{"formula": "Hf3N4", "sg": "R-3m", "xc": "r2SCAN", "mean Bader charge (Hf) [e]": 2.41, "mean Bader charge (N) [e]": -1.81}
{"formula": "Ga2SnTe4", "sg": "Cccm", "xc": "r²SCAN+rVV10", "mean Bader charge (Ga) [e]": 0.68, "mean Bader charge (Sn) [e]": 0.82, "mean Bader charge (Te) [e]": -0.55}
{"formula": "Au2 Mg8 Pd1", "sg": "C2/m", "xc": "r2SCAN", "mean Bader charge (Mg) [e]": 1.45, "mean Bader charge (Pd) [e]": -4.13, "mean Bader charge (Au) [e]": -3.73}
{"formula": "Ba1 K1 O4 Sb1", "sg": "I4mm", "xc": "r2SCAN", "mean Bader charge (K) [e]": 0.83, "mean Bader charge (Ba) [e]": 1.58, "mean Bader charge (Sb) [e]": 3.02, "mean Bader charge (O) [e]": -1.36}
{"formula": "Fr2SnTeS2", "sg": "C2/m", "xc": "r²SCAN+rVV10", "mean Bader charge (Fr) [e]": 0.81, "mean Bader charge (Sn) [e]": 1.32, "mean Bader charge (Te) [e]": -0.81, "mean Bader charge (S) [e]": -1.06}
{"formula": "Cr2 F11 Rb1 Sr2", "sg": "I4/mmm", "xc": "r²SCAN+U", "mean Bader charge (Rb) [e]": 0.94, "mean Bader charge (Sr) [e]": 1.75, "mean Bader charge (Cr) [e]": 2.03, "mean Bader charge (F) [e]": -0.77}
{"formula": "Bi1 O4 Yb1", "sg": "P2/c", "xc": "r2SCAN", "mean Bader charge (Yb) [e]": 2.23, "mean Bader charge (Bi) [e]": 2.55, "mean Bader charge (O) [e]": -1.19}
{"formula": "Ba3V2Se8", "sg": "R-3m", "xc": "r²SCAN+rVV10", "mean Bader charge (Ba) [e]": 1.51, "mean Bader charge (V) [e]": 1.44, "mean Bader charge (Se) [e]": -0.93}